Calculated properties

With HSE06, we obtain for substitutional Ni on the Si site (NiSi) in 4H-silicon carbide (4H polytype, charge -1, spin 3/2, on the hexagonal site of Si, about C3v symmetry, nucleus: Ni with 4 C at 1.97 to 1.99 Å, part of the defect and with the most spin) (remark: transition-metal guests' couplings missed their lab check; much of the isotropic part may be the PAW potential's error; the orbital term is left out, and may be large) a principal ⁶¹Ni hyperfine value (smallest in size) of 38.9 MHz, a principal ⁶¹Ni hyperfine value (middle in size) of 38.9 MHz, a principal ⁶¹Ni hyperfine value (largest in size) of 39.4 MHz and a core-polarization part of the isotropic ⁶¹Ni hyperfine coupling of 47.7 MHz.

With HSE06, we obtain for substitutional Ni on the In site (NiIn) in cubic indium(III) oxide (charge -1, spin 1, on the In site with 6 O at a mean 2.18 Å, about S6 symmetry, nucleus: Ni with 6 O at 2.15 Å, part of the defect and with the most spin) (remark: transition-metal guests' couplings missed their lab check; much of the isotropic part may be the PAW potential's error; the orbital term is left out, and may be large) a principal ⁶¹Ni hyperfine value (smallest in size) of 67.0 MHz, a principal ⁶¹Ni hyperfine value (middle in size) of 67.0 MHz, a principal ⁶¹Ni hyperfine value (largest in size) of 87.5 MHz and a core-polarization part of the isotropic ⁶¹Ni hyperfine coupling of 88.7 MHz.